Simulation summary

monoclinic hafnium dioxide (space group P21/c), pair made of Mg on the Hf site and a vacancy on the O sublattice, on the O site with 3 Hf neighbours at a mean 2.08 Å, net spin 0 μB at charge 0 and 1 μB at charge -1, in a metastable form at charge 0 / r²SCAN (remark: the host also self-traps holes; such barriers missed their lab check, and real ones can be far lower) / classical hole-capture energy barrier from the crossing of the configuration-coordinate curves, initial charge -1: 1.46 eV / Marcus-theory energy barrier to hole capture, initial charge -1: 1.38 eV